Crystal & Space group & System & Theory & Work function [eV] \\
\hline
FeNiP6 & C2/m & (110) surface, ending in P over 2 P & r2SCAN & 5.09 \\
Sc$_{5}$Al & Cmmm & (0 1 0) face, top layer ScAl, then Sc & r2SCAN & 3.09 \\
ErZnTl & P63/mmc & (11-21) surface, ending in ZnTl over Er & r2SCAN & 4.08 \\
RuPdAl$_{2}$ & P4/mmm & (1 0 0) face, top layer half a plane of RuPd, then 2 Al & r2SCAN & 3.93 \\
Sr$_{2}$NiPt$_{3}$Al$_{4}$ & P$\bar{4}$m2 & (1 0 1) face, top layer half a plane of Sr, then NiAl & r2SCAN & 2.52 \\
SrCa$_{2}$Ag$_{2}$Al$_{7}$ & R$\bar{3}$m & (10$\bar{1}$1) face, top layer Ag, then 2 Al & r2SCAN & 4.28 \\
BaFe$_{2}$Al$_{9}$ & P6/mmm & (10$\bar{1}$0) face, top layer BaAl, then 2 Al & r2SCAN & 3.35 \\
Y$_{10}$Sn$_{3}$Sb$_{3}$ & P$\bar{6}$2m & (0001) face, top layer 2 Y, then Y$_{3}$Sn$_{3}$ & r2SCAN & 2.29 \\
TmMn$_{12}$ & I$\bar{4}$m2 & (1 0 0) face, top layer TmMn$_{4}$, then Mn & r2SCAN & 4.15 \\
Ti$_{3}$AlC & Cmcm & (0 0 1) face, top layer Ti, then C & r2SCAN & 3.82 \\
HoCoGe$_{2}$ & Cmcm & (0 0 1) face, top layer HoCoGe$_{2}$, then HoCoGe$_{2}$ & r2SCAN & 4.24 \\
NdRe$_{2}$ Laves phase & - & (10$\bar{1}$1) face, top layer Re, then NdRe & r2SCAN & 2.92 \\
YCuAgIn & F$\bar{4}$3m & (1 1 1) face, top layer half a plane of Cu, then Y & r2SCAN & 3.30 \\
CaCu$_{2}$Ge$_{2}$ & I4/mmm & (0 0 1) face, top layer Ca, then Ge & r2SCAN & 2.67 \\
Sc$_{6}$AsS$_{5}$ & C2/m & (1 0 $\bar{1}$) face, top layer Sc$_{6}$AsS$_{5}$, then Sc$_{6}$AsS$_{5}$ & r2SCAN & 2.84 \\
BaIrP & P2$_{1}$3 & (1 1 0) face, top layer Ba, then BaIrP & r2SCAN & 1.86 \\
UTeS & Pnma & (1 0 1) face, top layer Te, then U & r2SCAN & 4.90 \\
Ni$_{3}$Sn$_{4}$ & C2/m & (1 0 0) face, top layer half a plane of Ni, then Sn & r2SCAN & 4.34 \\
Mg$_{2}$CrRh$_{5}$B$_{2}$ & P4/mbm & (0 0 1) face, top layer half a plane of Mg$_{2}$CrB$_{2}$, then 5 Rh & r2SCAN & 3.80 \\
Co$_{3}$CdN & Pm$\bar{3}$m & (1 0 0) face, top layer CoCd, then Co$_{2}$N & r2SCAN & 4.73 \\
Ca$_{3}$Au$_{3}$In & Pnma & (0 0 1) face, top layer half a plane of Ca, then Au & r2SCAN & 3.05 \\
Sc$_{2}$RuZn$_{3}$ & R$\bar{3}$m & (10$\bar{1}$1) face, top layer Sc, then Zn & r2SCAN & 3.71 \\
Hf$_{2}$NiAl$_{8}$ & P4/mmm & (1 0 0) face, top layer 5 Al, then Hf$_{2}$NiAl$_{3}$ & r2SCAN & 4.61 \\
NiCo5S8 & F-43m & (110) surface, ending in half a plane of S over half a plane of Co, half a plane of S and NiCo3S4 & r2SCAN & 5.52 \\